Simulation summary

hydroxyl-covered (0001) face of alpha-Al2O3 bearing 15.3 bridged OH groups per square nanometre, O atom (in a molecule with no bond to the surface; bonded to H and C; donating an H bond to O) of intact adsorbed acetic acid, at a coverage of 0.73/nm²
functional: r²SCAN+rVV10
length of the O–H bond: 1.05 angstrom
length of the O–C bond: 1.31 angstrom
H···O distance of the donated hydrogen bond: 1.46 angstrom
height h above the top non-H atom of the adsorbate-free slab: 2.4 angstrom

(101)-oriented α-cristobalite SiO2 with a single-silanol surface concentration of 4.9 × 10¹⁴ cm⁻², O atom (in C6H20GeHfN3O3; bonded to H and Ge; donating an H bond to N; one of 2 alike) of the adsorbed product of the step Ge-O-H* + Hf(NMe2)4 → Ge-O-Hf(NMe2)3* + HNMe2 (earlier: GeCl4 binds at O-H and loses Cl as HCl, then H2O replaces the grafted group's Cl with OH, releasing HCl (three times)), at a coverage of 0.61/nm²
functional: r²SCAN+rVV10
remark: the product may have lower forms
length of the O–H bond: 0.99 angstrom
length of the O–Ge bond: 1.74 angstrom
H···N distance of the donated hydrogen bond: 1.96 angstrom
height h above the top non-H atom of the adsorbate-free slab: 2.7 angstrom